DFT results

With r²SCAN, we obtain for Sr4Ta3VO12 (C2/m) a hyperbolic window width ΔE of 0.32 eV, a C*ab of 26, a color coordinate L* of 37, an a* (CIE 1976 L*a*b*) of 17, a b* value of 19 and a plasma energy (minimum over polarisation directions) of 1.05 eV.
With r²SCAN, we obtain for Zn2Mg3Sr (#191) a hyperbolic window width ΔE of 0.00 eV, a C*ab of 5, a color coordinate L* of 88, an a* (CIE 1976 L*a*b*) of 1, a b* value of 5 and a plasma energy (minimum over polarisation directions) of 5.08 eV.
With r²SCAN, we obtain for Al2Ga3ZnAs6 (#115) a hyperbolic window width ΔE of 0.00 eV, a C*ab of 11, a color coordinate L* of 58, an a* (CIE 1976 L*a*b*) of -2, a b* value of -11 and a plasma energy (minimum over polarisation directions) of 1.23 eV.
With r²SCAN, we obtain for IrLaCa3 (#63) a hyperbolic window width ΔE of 0.00 eV, a C*ab of 8, a color coordinate L* of 77, an a* (CIE 1976 L*a*b*) of 5, a b* value of 7 and a plasma energy (minimum over polarisation directions) of 2.29 eV.
Calculations on AgPdAl2O4 (R-3m) with r²SCAN yield a hyperbolic window width ΔE of 0.66 eV, a C*ab of 2, a color coordinate L* of 48, an a* (CIE 1976 L*a*b*) of 0.00, a b* value of 2 and a plasma energy (minimum over polarisation directions) of 0.02 eV.
Calculations on Ti4O3NF4 (P4/mmm) with r²SCAN yield a hyperbolic window width ΔE of 0.36 eV, a C*ab of 27, a color coordinate L* of 57, an a* (CIE 1976 L*a*b*) of 8, a b* value of 26 and a plasma energy (minimum over polarisation directions) of 2.71 eV.
Calculations on Pt2Na2Ge (#15) with r²SCAN yield a hyperbolic window width ΔE of 0.00 eV, a C*ab of 4, a color coordinate L* of 74, an a* (CIE 1976 L*a*b*) of -3, a b* value of 3 and a plasma energy (minimum over polarisation directions) of 2.07 eV.
Calculations on SnNiMg (#216) with r²SCAN yield a hyperbolic window width ΔE of 0.00 eV, a C*ab of 13, a color coordinate L* of 77, an a* (CIE 1976 L*a*b*) of 4, a b* value of 12 and a plasma energy (minimum over polarisation directions) of 7.09 eV.
With r²SCAN, we obtain for ZrAlTe (#129) a hyperbolic window width ΔE of 0.00 eV, a C*ab of 2, a color coordinate L* of 69, an a* (CIE 1976 L*a*b*) of -1, a b* value of -2 and a plasma energy (minimum over polarisation directions) of 2.66 eV.
With r²SCAN, we obtain for InNi2La2 (#127) a hyperbolic window width ΔE of 0.00 eV, a C*ab of 1, a color coordinate L* of 80, an a* (CIE 1976 L*a*b*) of 1, a b* value of 1 and a plasma energy (minimum over polarisation directions) of 3.36 eV.
Calculations on MgHg2 (P6222) with r²SCAN yield a hyperbolic window width ΔE of 0.00 eV, a C*ab of 4, a color coordinate L* of 91, an a* (CIE 1976 L*a*b*) of -4, a b* value of -2 and a plasma energy (minimum over polarisation directions) of 4.36 eV.
With r²SCAN, we obtain for TaSe2 (#166) a hyperbolic window width ΔE of 0.63 eV, a C*ab of 26, a color coordinate L* of 66, an a* (CIE 1976 L*a*b*) of 12, a b* value of 24 and a plasma energy (minimum over polarisation directions) of 1.99 eV.
Calculations on LaSr2O3 (#166) with r2SCAN+rVV10 yield a hyperbolic window width ΔE of 0.00 eV, a C*ab of 15, a color coordinate L* of 41, an a* (CIE 1976 L*a*b*) of -13, a b* value of 7 and a solar absorptance of a flat surface of 84 %.
Calculations on Ti3Si (#194) with r²SCAN yield a hyperbolic window width ΔE of 0.00 eV, a C*ab of 5, a color coordinate L* of 80, an a* (CIE 1976 L*a*b*) of -2, a b* value of 4 and a plasma energy (minimum over polarisation directions) of 2.50 eV.
Calculations on Mg4Ti2Ta3N9 (P-3m1) with r²SCAN yield a hyperbolic window width ΔE of 0.55 eV, a C*ab of 15, a color coordinate L* of 48, an a* (CIE 1976 L*a*b*) of 13, a b* value of -7 and a plasma energy (minimum over polarisation directions) of 1.89 eV.
Calculations on YGeI (#164) with r²SCAN yield a hyperbolic window width ΔE of 0.37 eV, a C*ab of 14, a color coordinate L* of 68, an a* (CIE 1976 L*a*b*) of 1, a b* value of 14 and a plasma energy (minimum over polarisation directions) of 0.39 eV.
With r²SCAN, we obtain for MoO2 (#88) a hyperbolic window width ΔE of 0.00 eV, a C*ab of 20, a color coordinate L* of 55, an a* (CIE 1976 L*a*b*) of 16, a b* value of 11 and a plasma energy (minimum over polarisation directions) of 1.75 eV.
Calculations on TiB4 (#71) with r²SCAN yield a hyperbolic window width ΔE of 0.00 eV, a C*ab of 1, a color coordinate L* of 74, an a* (CIE 1976 L*a*b*) of 0.00, a b* value of 0.0 and a plasma energy (minimum over polarisation directions) of 3.58 eV.
With r²SCAN, we obtain for ordered Sc2Hf0.5Ti0.5N3 (#5) a hyperbolic window width ΔE of 0.00 eV, a C*ab of 23, a color coordinate L* of 40, an a* (CIE 1976 L*a*b*) of 10, a b* value of -21 and a plasma energy (minimum over polarisation directions) of 5.06 eV.
Calculations on InSn4Sb5 (R3m) with r2SCAN+rVV10 yield a hyperbolic window width ΔE of 0.00 eV, a C*ab of 0.0, a color coordinate L* of 94, an a* (CIE 1976 L*a*b*) of 0.00, a b* value of 0.0 and a plasma energy (minimum over polarisation directions) of 4.92 eV.
With r²SCAN, we obtain for TiVRe2 (Fm-3m) a hyperbolic window width ΔE of 0.00 eV, a C*ab of 1, a color coordinate L* of 78, an a* (CIE 1976 L*a*b*) of 0.00, a b* value of 0.0 and a plasma energy (minimum over polarisation directions) of 6.80 eV.
Calculations on Zr9Mg3C2N10 (#157) with r²SCAN yield a hyperbolic window width ΔE of 0.29 eV, a C*ab of 7, a color coordinate L* of 59, an a* (CIE 1976 L*a*b*) of 1, a b* value of -7 and a plasma energy (minimum over polarisation directions) of 1.13 eV.
Calculations on ScTe3 (#63) with r2SCAN+rVV10 yield a hyperbolic window width ΔE of 1.34 eV, a C*ab of 2, a color coordinate L* of 76, an a* (CIE 1976 L*a*b*) of 1, a b* value of 1 and a plasma energy (minimum over polarisation directions) of 0.63 eV.
With r²SCAN, we obtain for Bi2Te (#164) a hyperbolic window width ΔE of 0.00 eV, a C*ab of 5, a color coordinate L* of 85, an a* (CIE 1976 L*a*b*) of -2, a b* value of -5 and a solar absorptance of a flat surface of 39 %.